Crystal  System  Functional  Remark  Energy change of the overall reaction per etched atom [eV]
α-AlF3(01-12) at its sixfold-coordinated site  reaction Al* + 3 F* + CF3COOH(g) → Al vacancy + AlF2(CF3COO)(g) + HF(g) at a top Al atom (originally bonded to 6 F), 1.92 nm² surface cell  ωB97M-V//r²SCAN+rVV10  r2SCAN+rVV10 missed its lab check on which materials etch  5.31
BaF2(111)  reaction Ba* + 2 F* + TMEDA(g) → Ba vacancy + BaF2(TMEDA)(g) (TMEDA = tetramethylethylenediamine) at a top Ba atom (originally bonded to 7 F), 1.48 nm² cell  r²SCAN+rVV10  not checked against measurements  4.73